First-principles data

Co2GeSi in #4
functional: DFT-PBEsol
average of the 13 shortest interatomic distances from the Co site: 2.562 Å